Crystal & Symmetry & Method & Result \\
\hline
hexagonal KHg$_2$O$_2$I & P6$_2$22 & r²SCAN+rVV10 & splitting of the top two valence bands 0.03 eV \\
orthorhombic MgNi$_2$Ge & Cmcm & r2SCAN meta-GGA & Drude plasma frequency 4.20 eV; rms Fermi velocity ⟨v_F²⟩^(1/2) 5.37 ×10⁵ m/s; ρ$_0$ × λ 16.3 ×10⁻¹⁶ Ω m²; lowest plasma frequency ω$_p$ 3.26 eV; plasma frequency along the direction where it is highest 5.15 eV; ρ × λ (best axis) 11.3 ×10⁻¹⁶ Ω m² \\